{"formula": "tetragonal Nb2CrRuN2", "sg": "P4mm, tetragonal", "xc": "DFT (r2SCAN)", "volume [Å³ per atom]": 11.5}
{"formula": "MoSn4S10", "sg": "C2/m", "case": "sheet, 2 layers", "xc": "DFT (LDA)", "calculated band gap [eV]": 0.00}